First-principles data

[r2SCAN] Sc3Ni4Si4 (Immm, no. 71): magnetic polarization J = 0.031 T, spin polarization at the Fermi level = 6 %
[r2SCAN] Sc2Pd3Al9 (C2/c, no. 15): Sc 3d partial density of states at the Fermi level per eV per Sc atom = 1.01, Pd 4d partial density of states at the Fermi level per eV per Pd atom = 0.16, Al 3p partial density of states at the Fermi level per eV per Al atom = 0.16
[r2SCAN] ScHf3Ti2 (P-62m): average partial charge on scandium by Bader partitioning = 1.21 e, average partial charge on hafnium by Bader partitioning = -0.48 e, average partial charge on titanium by Bader partitioning = 0.11 e
[r2SCAN] Ti4AlBi2 (I4/mcm): average Bader volume per Ti atom = 13.5 Å³, average Bader volume per Al atom = 20.1 Å³, average Bader volume per Bi atom = 34.4 Å³
[r2SCAN] MgScHf2N4 (Imma, no. 74): energy width ΔE of the hyperbolic window = 0.00 eV, mean imaginary part of the interband dielectric function from 800 to 2500 nm = 0.61
[r2SCAN+rVV10] Al2SiTe (I-42d, no. 122): Al-site Vzz = -5.16 ×10²¹ V/m², asymmetry parameter of the electric field gradient at Al = 0.50, modulus of the aluminum nuclear quadrupole coupling e²Qq/h = 18.3 MHz, highest-frequency Al NQR line = 5.25 MHz, Si-site Vzz = -0.173 ×10²¹ V/m², asymmetry parameter of the electric field gradient at Si = 0.00
[HSE06] CsRbEu2Bi2 (P4mm, no. 99): theoretical energy gap = 1.18 eV
[r2SCAN+rVV10] NiSnSe4 (C2/m, no. 12): ρλ figure of merit along the worst transport axis = 235 ×10⁻¹⁶ Ω m²